| Formula | System | Functional | Remark | Result |
|---|---|---|---|---|
| OH-terminated amorphous SiO$_{2}$ (4.1 OH nm⁻²) | C atom (in C2H6NSi; bonded to 3 H and N) of the adsorbed product of the step O-SiH(NMe2)2* → O-SiH(NMeCH2)* + HNMe2 (earlier: SiH(NMe2)3 binds at O-H and loses NMe2 as HNMe2), coverage 0.69 per nm² | r2SCAN ΔSCF on r2SCAN+rVV10 geometries | not checked against measurements; one small patch, and a learned potential made the glass; the surface is metastable, as it has a lower form; the product may have lower forms | C 1s XPS chemical shift vs. gas-phase SiH[N(CH3)2]3 (C bonded to 3 H and N) 0.28 eV; initial-state C 1s CLS (ref.: C bonded to 3 H and N in gas-phase TDMAS, SiH(NMe2)3) 0.88 eV; final-state (screening) part of the C 1s shift (relative to C bonded to 3 H and N in gaseous SiH(NMe2)3) -0.60 eV |
| bare Ru(0001) | C atom (bonded to 2 O and C, and to Ru of the surface) of intact adsorbed CF3COOH, coverage 0.99 per nm² | RPBE ΔSCF on r2SCAN+rVV10 geometries | not checked against measurements | work-function-corrected C 1s BE shift (adsorbate-free surface Φ added) relative to C bonded to 2 O and C in gas-phase CF$_{3}$COOH -4.92 eV |